DFT results

Task: estimate the r2SCAN result for In4Mo in Im-3m, No. 229.
Answer: Im ε_inter at ħω = 0.5 eV 16, Im ε_inter at ħω = 0.75 eV 13, Im ε_inter at ħω = 1 eV 12, Im ε_inter at ħω = 1.25 eV 11, Im ε_inter at ħω = 1.5 eV 12 and Im ε_inter at ħω = 2 eV 18

Task: estimate the r2SCAN result for TaCoP2 in Pnma.
Answer: Im ε_inter at ħω = 3 eV 13 and Im ε_inter at ħω = 5 eV 14

Q: What does r2SCAN+rVV10 give for ZnY6Te3S2 in C2/m, No. 12?
A: The Im ε_inter at ħω = 0.5 eV is 24, the Im ε_inter at ħω = 0.75 eV is 18, the Im ε_inter at ħω = 1 eV is 18, the Im ε_inter at ħω = 1.25 eV is 15, the Im ε_inter at ħω = 1.5 eV is 12 and the Im ε_inter at ħω = 2 eV is 7.4.

Q: What does r2SCAN give for Rh4Mg8B in Fd-3m, No. 227?
A: The Im ε_inter at ħω = 3 eV is 8.7 and the Im ε_inter at ħω = 5 eV is 4.1.

Q: What does r2SCAN give for Be2CuPt3 in P4/mmm, No. 123?
A: The Im ε_inter at ħω = 3 eV is 13 and the Im ε_inter at ħω = 5 eV is 5.8.

Q: What does r2SCAN give for YPtAu2 in I-4m2?
A: The Im ε_inter at ħω = 0.5 eV is 9.9, the Im ε_inter at ħω = 0.75 eV is 16, the Im ε_inter at ħω = 1 eV is 15, the Im ε_inter at ħω = 1.25 eV is 20, the Im ε_inter at ħω = 1.5 eV is 23 and the Im ε_inter at ħω = 2 eV is 24.

Task: estimate the r2SCAN result for Ga4InZn3La2 in P-4m2, No. 115.
Answer: Im ε_inter at ħω = 3 eV 19 and Im ε_inter at ħω = 5 eV 7.9

Q: What does r2SCAN give for Tl4RbF12 in Im-3m, No. 229?
A: The Im ε_inter at ħω = 3 eV is 0.01 and the Im ε_inter at ħω = 5 eV is 1.4.

Q: What does r2SCAN give for IrFe15 in Pm-3m, No. 221?
A: The Im ε_inter at ħω = 0.5 eV is 54, the Im ε_inter at ħω = 0.75 eV is 28, the Im ε_inter at ħω = 1 eV is 24, the Im ε_inter at ħω = 1.25 eV is 23, the Im ε_inter at ħω = 1.5 eV is 23 and the Im ε_inter at ħω = 2 eV is 19.

Q: What does r2SCAN give for RhNi5Cr2 in Immm, No. 71?
A: The Im ε_inter at ħω = 0.5 eV is 110, the Im ε_inter at ħω = 0.75 eV is 61, the Im ε_inter at ħω = 1 eV is 45, the Im ε_inter at ħω = 1.25 eV is 36, the Im ε_inter at ħω = 1.5 eV is 30 and the Im ε_inter at ħω = 2 eV is 26.

Q: What does r2SCAN give for ordered ScIn0.5Al0.5 in Pmmm, No. 47?
A: The Im ε_inter at ħω = 0.5 eV is 63, the Im ε_inter at ħω = 0.75 eV is 36, the Im ε_inter at ħω = 1 eV is 26, the Im ε_inter at ħω = 1.25 eV is 18, the Im ε_inter at ħω = 1.5 eV is 17 and the Im ε_inter at ħω = 2 eV is 17.

Q: What does r2SCAN give for AlFeTi2 in P4/mmm, No. 123?
A: The Im ε_inter at ħω = 3 eV is 18 and the Im ε_inter at ħω = 5 eV is 7.0.

Q: What does r2SCAN give for Sc4PdZnAl2 in R-3m?
A: The Im ε_inter at ħω = 3 eV is 11 and the Im ε_inter at ħω = 5 eV is 9.0.

Task: estimate the r2SCAN result for RhW4Nb5 in P4/mmm, No. 123.
Answer: Im ε_inter at ħω = 0.5 eV 131, Im ε_inter at ħω = 0.75 eV 84, Im ε_inter at ħω = 1 eV 60, Im ε_inter at ħω = 1.25 eV 50, Im ε_inter at ħω = 1.5 eV 38 and Im ε_inter at ħω = 2 eV 23

Q: What does r2SCAN give for Pd12ZrMg3 in P4/mmm, No. 123?
A: The Im ε_inter at ħω = 3 eV is 11 and the Im ε_inter at ħω = 5 eV is 5.7.

Task: estimate the r2SCAN result for Nb3V8Al in P3m1.
Answer: Im ε_inter at ħω = 3 eV 22 and Im ε_inter at ħω = 5 eV 12